First-principles data

near-interfacial nitrogen vacancy in the HfO₂/GaN(0001) system, 6.2 Å into the GaN from interface 2, the N face, (000-1), of GaN against HfO2, total charge +2, reaction: H in the N vacancy → the vacancy + H on a nearby anion by r2SCAN + harmonic transition-state theory (remark: one path at one site in one model; an end point may not be fully relaxed; a higher saddle may be missing; the products have a lower arrangement; only H's modes are counted; no tunnelling; not checked against measurements) -> kinetic isotope effect on the reverse rate constant, kH/kD, at 125 °C 4.7, kinetic isotope effect on the reverse rate constant, kH/kD, at 400 °C 2.6
host O atom near the interface of GeO₂ on Ge(001), 0.6 Å into the amorphous GeO2 from interface 1, total charge +1, reaction: H in a bond of the channel → H on the interface's O by r2SCAN + harmonic transition-state theory (remark: one path at one site in one model; an end point may not be fully relaxed; more than one step, with one saddle converged; only H's modes are counted; no tunnelling; not checked against measurements) -> kinetic isotope effect on the reverse rate constant, kH/kD, at 125 °C 4.9, kinetic isotope effect on the reverse rate constant, kH/kD, at 400 °C 2.5
V_O near the amorphous-Al₂O₃/ZnO(11-20) interface, 5.5 Å into the ZnO from interface 1, total charge +2, reaction: H in the O vacancy + H on a nearby anion → the vacancy + H2 by r2SCAN + harmonic transition-state theory (remark: one path at one site in one model; only H's modes are counted; no tunnelling; not checked against measurements) -> kinetic isotope effect on the reverse rate constant, kH/kD, at 125 °C 2.3, kinetic isotope effect on the reverse rate constant, kH/kD, at 400 °C 2.1